Calculated properties

Crystal, Symmetry, Method, Remark, Result
YLa3O8, Cm, r2SCAN+D3(BJ), -, directional harmonic mean hole mass ⟨1/mh*⟩⁻¹ 2.264 m₀
ZnBeGe2As4, I-4, DFT (PBEsol), -, directional harmonic mean hole mass ⟨1/mh*⟩⁻¹ 0.124 m₀; shear modulus (VRH average) 46.15 GPa; Hill-averaged Young's modulus 114.0 GPa; elastic modulus C11 114.3 GPa; elastic modulus C12 50.63 GPa
ordered SnSe1.5S0.5, C2, r2SCAN+rVV10, doubtful: it relaxed to a cell whose proportions differ from the given one's by over 8%, directional harmonic mean hole mass ⟨1/mh*⟩⁻¹ 0.440 m₀; formation energy referenced to the I-42d phases of SnSe2 and SnS2 2.044 meV/atom
SnCdLi2Te2Se2, Fmm2, mBJ, doubtful, directional harmonic mean hole mass ⟨1/mh*⟩⁻¹ 0.555 m₀
Li3PSe3S, Cm, r2SCAN meta-GGA, -, directional harmonic mean hole mass ⟨1/mh*⟩⁻¹ 1.104 m₀
Al2Sr3As3P, C2, DFT-LDA, -, directional harmonic mean hole mass ⟨1/mh*⟩⁻¹ 0.284 m₀
VSbO5, P4/nmm, PBEsol+U+D3(BJ)-ATM, doubtful: it relaxed to a cell whose proportions differ from the given one's by over 8%, directional harmonic mean hole mass ⟨1/mh*⟩⁻¹ 1.627 m₀; shear modulus (VRH average) 34.82 GPa; Hill-averaged Young's modulus 89.06 GPa; elastic modulus C11 184.7 GPa; elastic modulus C12 101.2 GPa
LaH2Br, R-3m, rVV10, -, directional harmonic mean hole mass ⟨1/mh*⟩⁻¹ 0.626 m₀; shear modulus (VRH average) 21.39 GPa; Hill-averaged Young's modulus 53.60 GPa; elastic modulus C11 105.0 GPa; elastic modulus C12 29.90 GPa
Ge8SSe3Te4, R-3m, GAM, -, directional harmonic mean hole mass ⟨1/mh*⟩⁻¹ 0.073 m₀
Ga3BP4, Pmm2, r2SCAN meta-GGA, -, directional harmonic mean hole mass ⟨1/mh*⟩⁻¹ 0.241 m₀
YCaNaF6, P3, DFT (PBEsol), doubtful, directional harmonic mean hole mass ⟨1/mh*⟩⁻¹ 4.535 m₀
Al2AgNaS4, I-4, r2SCAN+rVV10, -, directional harmonic mean hole mass ⟨1/mh*⟩⁻¹ 1.817 m₀
Ge3H12GaN, R3m, r2SCAN+D3(BJ), doubtful, directional harmonic mean hole mass ⟨1/mh*⟩⁻¹ 1.865 m₀
Ba2SeH2, I4/mmm, DFT-LDA, doubtful, directional harmonic mean hole mass ⟨1/mh*⟩⁻¹ 1.313 m₀
HfZnCu2Se4, I-4, r2SCAN+SOC, doubtful, directional harmonic mean hole mass ⟨1/mh*⟩⁻¹ 0.773 m₀
CsBiS2, R3m, DFT (PBEsol), -, directional harmonic mean hole mass ⟨1/mh*⟩⁻¹ 1.403 m₀; shear modulus (VRH average) 20.81 GPa; Hill-averaged Young's modulus 53.24 GPa; elastic modulus C11 65.30 GPa; elastic modulus C12 25.93 GPa
strontium metaniobate, C2/m, HSE06 hybrid DFT, doubtful, directional harmonic mean hole mass ⟨1/mh*⟩⁻¹ 1.378 m₀
lithium carbodiimide, I4/mmm, DFT (PBEsol), -, directional harmonic mean hole mass ⟨1/mh*⟩⁻¹ 1.107 m₀
ZnAg2GeS2Se2, Fmm2, mBJ, doubtful, directional harmonic mean hole mass ⟨1/mh*⟩⁻¹ 0.922 m₀
ZnHg2Be3S6, P3m1, DFT-LDA, doubtful: the gap is so narrow that the bands may be inverted, directional harmonic mean hole mass ⟨1/mh*⟩⁻¹ 0.408 m₀
ZnHg2MgS4, I-42m, DFT (PBEsol), -, directional harmonic mean hole mass ⟨1/mh*⟩⁻¹ 0.258 m₀; shear modulus (VRH average) 19.40 GPa; Hill-averaged Young's modulus 52.82 GPa; elastic modulus C11 80.09 GPa; elastic modulus C12 56.71 GPa
gallium vanadate, Cmcm, DFT-LDA, -, directional harmonic mean hole mass ⟨1/mh*⟩⁻¹ 1.690 m₀; shear modulus (VRH average) 61.03 GPa; Hill-averaged Young's modulus 154.4 GPa; polycrystalline Poisson's ratio ν (Hill average) 0.265; aggregate compressional wave velocity VP 6.450 km/s
AgZnSO4F, C2/c, BEEF-vdW, doubtful, directional harmonic mean hole mass ⟨1/mh*⟩⁻¹ 6.530 m₀
Zn3BeAt8, C2, optB86b-vdW, -, directional harmonic mean hole mass ⟨1/mh*⟩⁻¹ 0.483 m₀
MgAs2, I4122, WC, -, directional harmonic mean hole mass ⟨1/mh*⟩⁻¹ 0.241 m₀
Bi2KCsO4, C2, r2SCAN meta-GGA, -, directional harmonic mean hole mass ⟨1/mh*⟩⁻¹ 1.941 m₀; largest normal-mode wavenumber at the simulation cell's Brillouin-zone center 558.9 cm⁻¹; formation energy referenced to the C2/c phases of KBiO2 and CsBiO2 27.52 meV/atom
ordered Sr0.75Ca0.25O, Cmmm, r2SCAN+D3(BJ)-ATM, -, directional harmonic mean hole mass ⟨1/mh*⟩⁻¹ 0.903 m₀
ThCaRb2O4, P2/m, r2SCAN+rVV10, -, directional harmonic mean hole mass ⟨1/mh*⟩⁻¹ 1.401 m₀
ordered Al0.5In0.5O, I4mm, HLE17, doubtful, directional harmonic mean hole mass ⟨1/mh*⟩⁻¹ 0.849 m₀
Zn2Mg2SeTe3, R3m, r2SCAN meta-GGA, -, directional harmonic mean hole mass ⟨1/mh*⟩⁻¹ 0.320 m₀
NbTaLu2O8, P2, r2SCAN+D3(BJ), -, directional harmonic mean hole mass ⟨1/mh*⟩⁻¹ 1.778 m₀; largest normal-mode wavenumber at the simulation cell's Brillouin-zone center 819.4 cm⁻¹; formation energy referenced to the P2/c phases of LuTaO4 and LuNbO4 0.438 meV/atom
Ga2CuAsSeS, C2221, r2SCAN meta-GGA, -, directional harmonic mean hole mass ⟨1/mh*⟩⁻¹ 0.191 m₀; largest normal-mode wavenumber at the simulation cell's Brillouin-zone center 333.5 cm⁻¹; formation energy referenced to the I-4m2 phases of CuGa2AsSe2 and CuGa2AsS2 -0.569 meV/atom